Calculated properties

compound  space group  system  theory  mean density of states in a window of roughly ±0.4 eV centred on E<sub>F</sub> [states/eV per atom]
cubic WAl<sub>12</sub>  Im-3  neutral interstitial B, 26-atom cell  PBEsol  0.297